DFT results

Formula & Space group & Functional & Result \\
\hline
Na$_{2}$Dy$_{3}$O(BO$_{3}$)$_{3}$ & No. 8 & r2SCAN & volume per atom 12.2 Å³/atom \\
barium gold hydride BaAuH$_{3}$ & No. 221 & r2SCAN & decomposition energy (negative if stable) 61 meV atom⁻¹; density of states at the Fermi energy 0.15 per eV per atom \\